First-principles data

Rb2ScGaBr6 (space group R-3) by DFT-PBEsol -> low-frequency dielectric constant 16.9